First-principles data

| crystal | system | method | remark | result |
|---|---|---|---|---|
| a-Si3N4 with 4.3 NH2/nm² and 4.3 NH/nm² | reaction N-H* + Ru(dmpd)2 → N-Ru(dmpd)* + Hdmpd (Ru(dmpd)2 = bis(2,4-dimethylpentadienyl)ruthenium) at a full inhibitor layer of acetic acid (bound by AcOH + NH2* → C2H3O2* + NH3; 4.3 per nm²), supercell area 1.16 nm², p_gas = 10 Pa | transition-state theory on ωB97M-V//r²SCAN+rVV10 | not checked against measurements; a higher saddle may lie on the way; a spectator ligand has slipped on or left its metal; its edge-sharing tetrahedra may be unusually reactive; one patch of a glass that a learned potential made; the slab has a lower form; with estimated vibrations | Arrhenius parameter E_a for the rate constant from the adsorbed state at 250 °C 3.55 eV; log10 of the surface reaction rate constant relative to the adsorbed state, k in s⁻¹, T = 250 °C -21.3; common logarithm of the rate coefficient for the reverse process (per second) at 250 °C 8.1; log10 of the probability of reaction per gas-surface collision at 250 °C -32.2 |
| amorphous SiO2 with 4.1 OH per nm² | reaction Ru(tmm)(CO)3 → Ru(tmm)(CO)2* + CO (Ru(tmm)(CO)3 = tricarbonyl(trimethylenemethane)ruthenium) at a full inhibitor layer of (tert-butyl)(dimethylamino)dimethylsilane (bound by SiMe2(tBu)(NMe2) + H* → SiC6H15* + C2H7N; 2.1 per nm²), 1.45 nm² cell, gas at 10 Pa | transition-state theory on ωB97M-V//r²SCAN+rVV10 | not checked against measurements; from a constrained structure, not a true saddle; one patch of a glass that a learned potential made; the slab has a lower form; with estimated vibrations | Arrhenius parameter E_a for the rate constant from the adsorbed state at 250 °C 1.86 eV; log10 of the surface reaction rate constant relative to the adsorbed state, k in s⁻¹, T = 250 °C -6.0; common logarithm of the rate coefficient for the reverse process (per second) at 250 °C 12.5; log10 of the probability of reaction per gas-surface collision at 250 °C -17.6 |
| clean ruthenium (0001) surface | reaction [C2H3O2]* + HfCpCl3 → Cl* + [C2H3O2]Hf(C5H5)Cl2* (HfCpCl3 = trichloro(cyclopentadienyl)hafnium) at a full inhibitor layer of acetic acid (bound by AcOH → C2H3O2* + ½ H2; 7.6 per nm²), supercell area 1.57 nm², p_gas = 10 Pa | transition-state theory on rev-vdW-DF2//r²SCAN+rVV10 | not checked against measurements; a higher saddle may lie on the way; with estimated vibrations | Arrhenius parameter E_a for the rate constant from the adsorbed state at 250 °C 2.52 eV; log10 of the surface reaction rate constant relative to the adsorbed state, k in s⁻¹, T = 250 °C -12.5; log10 of the probability of reaction per gas-surface collision at 250 °C -27.8 |